{"compound": "bare Mo(110) slab", "system": "reaction MoCl5 → MoCl4* + Cl* at a full inhibitor layer of HCOOH (bound by HCOOH → CHO2* + ½ H2; 7.2 per nm²), less one molecule per cell,, 1.54 nm² of surface per supercell", "method": "rev-vdW-DF2//r2SCAN+rVV10", "remark": "not checked against measurements; a product has no bond to the surface, and might desorb; the inhibitors move aside, over an unknown barrier", "E(adsorbed products) − E(separated reactants) [eV]": -1.55}